crystal & symmetry & theory & remark & mixing enthalpy with respect to Cm Ge2Bi2Se2Te3 and Cm Ge2Bi2S2Te3 [meV/atom] \\
\hline
Ge2Bi2SeSTe3 & Cm & SevenNet-0 (machine-learned potential) & doubtful: the cell and its end members may not have kept one structure & 1.431 \\